| formula | space group | method | density of states within about 0.2 eV of the Fermi energy [states/eV per atom] |
|---|---|---|---|
| trigonal VTaSiC3 | P3m1, no. 156 | HSE12s | 0.329 |